DFT results

With transition-state theory on ωB97M-V//r2SCAN+rVV10, we obtain for the etch step (*Si)2SiF2 + HF(g) → (*Si)SiF3 + *SiH (HF breaking the Si-Si back bond; once the site has reacted with 1 F2) on (2×1) Si(100) with F on every dimer atom, one each (cell area 1.18 nm²) (remark: r2SCAN+rVV10 missed its lab check on barriers) a log10(rate/s⁻¹) per free site, from the gas at 1 Torr and 25 °C of -18.0, a log10(rate/s⁻¹) per free site, from the gas at 1 Torr and 250 °C of -9.1, a log10(rate/s⁻¹) per free site, from the gas at 1 Torr and 600 °C of -4.3, a log10 of the rate constant (s⁻¹) from the adsorbed state at 25 °C of -13.6, a log10 of the rate constant (s⁻¹) from the adsorbed state at 250 °C of -2.6 and a log10 of the rate constant (s⁻¹) from the adsorbed state at 600 °C of 3.2.